Computed values

According to LAK ΔSCF on r2SCAN geometries, the O atom (of those within 4 Å) whose 1s level changes most at an O vacancy holding one H (charge -1; with two electrons trapped on metals) in glassy InGaZnO₄ (remark: not checked against measurements; a learned potential made the glass; some sites may ionize in a larger cell; some sites aren't minima in HSE06; some sites include a lasting rearrangement of the glass; most sites are probably less stable than at charge +1) has a 1-sigma scatter of the oxygen 1s core-electron binding energy shift (ΔCEBE) across 47 sites of 0.51 eV.